aniline adsorbed on bare β-Si3N4(10-10), coverage 0.76 per nm², reacted: split into C6H6N (on Si) and H (on N), 1 N-H bond opened | ωB97M-V//r2SCAN+rVV10 (remark: not checked against measurements; other products may be lower) | reactive adsorption energy from the gas (negative if exothermic): -4.74 eV